First-principles data

La2NiCuO6 (space group R-3), (11-20) surface, 8.2 Å film | r²SCAN | density of states N(E) averaged over approximately EF ± 0.2 eV: 0.234 states/eV per atom
(110)-oriented YAgCuIn surface (space group No. 216), 4.8 Å film | HSE | density of states N(E) averaged over approximately EF ± 0.2 eV: 0.391 states/eV per atom
MnAsS4 (space group C2/m), sheet, 1 layer | rVV10 | density of states N(E) averaged over approximately EF ± 0.2 eV: 0.164 states/eV per atom | spin polarisation of the electronic states near the Fermi level: 9.69 % | largest local spin magnetic moment μ_spin: 2.425 μB
(110)-oriented Ti3Nb2Ru5 surface (space group No. 123), 4.3 Å film | LDA (remark: doubtful) | density of states N(E) averaged over approximately EF ± 0.2 eV: 0.657 states/eV per atom
Ca3ZrPd4 (space group P4/mmm) | HISS | density of states N(E) averaged over approximately EF ± 0.2 eV: 0.410 states/eV per atom
(11-20)-oriented ScAgSn surface (space group No. 187), 9.3 Å film | vdW-DF2 | density of states N(E) averaged over approximately EF ± 0.2 eV: 0.855 states/eV per atom
IrSn2, (311) film, about 8 Å thick | vdW-DF-cx | density of states N(E) averaged over approximately EF ± 0.2 eV: 0.758 states/eV per atom
(11-20)-oriented Pt3NiAl5 surface (space group No. 156), 4.1 Å film | HSE (remark: doubtful) | density of states N(E) averaged over approximately EF ± 0.2 eV: 0.441 states/eV per atom
MgTiTa (space group P4/nmm) | r²SCAN | density of states N(E) averaged over approximately EF ± 0.2 eV: 0.821 states/eV per atom
(001)-oriented LaPtGe2 surface (space group No. 63), 6.6 Å film | r²SCAN | density of states N(E) averaged over approximately EF ± 0.2 eV: 0.740 states/eV per atom
(110)-oriented Co2PtPd surface (space group No. 123), 7.5 Å film | r²SCAN | density of states N(E) averaged over approximately EF ± 0.2 eV: 0.871 states/eV per atom | spin polarisation of the electronic states near the Fermi level: -63.41 % | largest local spin magnetic moment μ_spin: 2.252 μB
(100)-oriented Pd5Au surface (space group No. 12), 6.8 Å film | MVS | density of states N(E) averaged over approximately EF ± 0.2 eV: 2.118 states/eV per atom
(101)-oriented Ti4CoSn surface (space group No. 124), 8.0 Å film | mTASK | density of states N(E) averaged over approximately EF ± 0.2 eV: 0.823 states/eV per atom
YCo2Ge2 (space group I4/mmm), (100) surface, 7.8 Å film | r²SCAN | density of states N(E) averaged over approximately EF ± 0.2 eV: 0.814 states/eV per atom
LiLaAg2P2, (10-10) film, about 15 Å thick (on the ordered crystal's own axes), with In for the outermost Ag | AM05 | density of states N(E) averaged over approximately EF ± 0.2 eV: 0.219 states/eV per atom
(11-20)-oriented VMoMnFeAl surface (space group No. 160), 4.1 Å film | r²SCAN | density of states N(E) averaged over approximately EF ± 0.2 eV: 1.090 states/eV per atom
Ir3ZnGa2 (space group No. 123) | r²SCAN | density of states N(E) averaged over approximately EF ± 0.2 eV: 0.172 states/eV per atom
V2CSn MAX phase (space group P63/mmc), (11-20) surface, 7.7 Å film | HSE | density of states N(E) averaged over approximately EF ± 0.2 eV: 0.416 states/eV per atom
BaPd2Al5 (space group No. 71) | GGA-PBEsol | density of states N(E) averaged over approximately EF ± 0.2 eV: 0.334 states/eV per atom | GH: 46.59 GPa | VRH Young's modulus: 116.3 GPa | Poisson's ratio νH in the Hill approximation: 0.248 | polycrystalline longitudinal elastic wave velocity vl: 5.177 km s⁻¹ | vt (polycrystal): 2.997 km s⁻¹
(010)-oriented MgY3Pd2CuAl2 surface (space group No. 38), 6.2 Å film | HSE | density of states N(E) averaged over approximately EF ± 0.2 eV: 0.577 states/eV per atom
Mg4PdZn2, (0001) film, about 7 Å thick (on the ordered crystal's own axes), with In for the outermost Mg | HSE (remark: doubtful) | density of states N(E) averaged over approximately EF ± 0.2 eV: 0.406 states/eV per atom
(110)-oriented HfTiMoPd surface (space group No. 99), 4.6 Å film | r2SCAN+rVV10 | density of states N(E) averaged over approximately EF ± 0.2 eV: 1.062 states/eV per atom
(100)-oriented YNi2Al2 surface (space group No. 139), 5.9 Å film | r2SCAN+rVV10 | density of states N(E) averaged over approximately EF ± 0.2 eV: 0.606 states/eV per atom
Zr2Ti3N5 (space group Immm), (010) surface, 4.4 Å film | GGA-PBEsol (remark: doubtful) | density of states N(E) averaged over approximately EF ± 0.2 eV: 0.486 states/eV per atom
(100)-oriented ScGeSe surface (space group No. 129), 11.0 Å film | GGA-PBEsol (remark: doubtful) | density of states N(E) averaged over approximately EF ± 0.2 eV: 0.306 states/eV per atom
(010)-oriented Rh6NiAl5 surface (space group No. 65), 18.8 Å film | HISS | density of states N(E) averaged over approximately EF ± 0.2 eV: 0.149 states/eV per atom | spin polarisation of the electronic states near the Fermi level: -1.40 % | largest local spin magnetic moment μ_spin: 1.494 μB
HfV3C4 (space group No. 166) | r2SCAN+SOC | density of states N(E) averaged over approximately EF ± 0.2 eV: 0.473 states/eV per atom
PdSe2, (11-20) film, about 8 Å thick, with Mo for the outermost Pd | r²SCAN | density of states N(E) averaged over approximately EF ± 0.2 eV: 0.676 states/eV per atom
Hf2VS3Se3 (space group No. 8), sheet, 1 layer | LDA | density of states N(E) averaged over approximately EF ± 0.2 eV: 0.559 states/eV per atom | spin polarisation of the electronic states near the Fermi level: 90.70 % | largest local spin magnetic moment μ_spin: 1.151 μB
(010)-oriented Y2RhSn surface (space group No. 11), 7.7 Å film | r2SCAN+SOC | density of states N(E) averaged over approximately EF ± 0.2 eV: 0.661 states/eV per atom
Ni2InSn2, (100) film, about 9 Å thick ({100} on the underlying tetragonal axes), with Si for the outermost Sn | HSE | density of states N(E) averaged over approximately EF ± 0.2 eV: 0.364 states/eV per atom
(001)-oriented CaIrInGa2Al surface (space group No. 51), 21.3 Å film | r²SCAN | density of states N(E) averaged over approximately EF ± 0.2 eV: 0.369 states/eV per atom